First-principles data

With r²SCAN+rVV10, we obtain for BaSr2AlP3 [Cmce] a bulk modulus B_0 of 49 GPa.